Simulation summary

Calculations on Ni3N(0001) (P6322)/CdO(100) (Fm-3m) with r2SCAN+rVV10 yield a shortest interfacial contact distance of 1.99 Å and a potential step due to the interface dipole of 1.51 eV.
With r2SCAN+rVV10, we obtain for P63/mmc Ti3Al(0001) on Pmc21 ScAlN2(100) [wurtzite (11-20)] a shortest interfacial contact distance of 2.21 Å and a potential step due to the interface dipole of 0.393 eV.
With r2SCAN+rVV10, we obtain for Ti(0001) (P63/mmc)/RbCl(100) (Fm-3m) a shortest interfacial contact distance of 2.63 Å and a potential step due to the interface dipole of 3.65 eV.
With r2SCAN+rVV10, we obtain for TaN(100) (Fm-3m)/AlO2H(100) (Pnma) a shortest interfacial contact distance of 2.13 Å and a potential step due to the interface dipole of 0.553 eV.